First-principles data

monoclinic Ti$_{4}$Cu$_{2}$Ga$_{5}$ (P2/m) by DFT-r2SCAN → mean Ti Bader volume 11.3 Å³, mean Cu Bader volume 15.2 Å³, mean Ga Bader volume 17.9 Å³
cubic Ba$_{3}$Pd$_{4}$Zn$_{4}$ (I$\bar{4}$3m) by DFT-r2SCAN → mean net atomic charge of Ba from Bader analysis 1.19 e, mean net atomic charge of Pd from Bader analysis -0.80 e, mean net atomic charge of Zn from Bader analysis -0.09 e
hexagonal Sc$_{2}$CBi (P6$_{3}$/mmc) by DFT-r2SCAN → calculated band gap E$_{g}$ 0.00 eV
cubic YScRu$_{4}$ (F$\bar{4}$3m) by DFT-r2SCAN → principal component of the electric field gradient at the yttrium site 0.00 ×10²¹ V/m², principal component of the electric field gradient at the scandium site 0.00 ×10²¹ V/m², principal component of the electric field gradient at the ruthenium site -1.81 ×10²¹ V/m², η$_{Q}$(Ru) 0.00, absolute value of the nuclear quadrupole coupling constant of ruthenium 20.1 MHz, Ru NQR frequency ν$_{NQR}$ (highest line) 6.04 MHz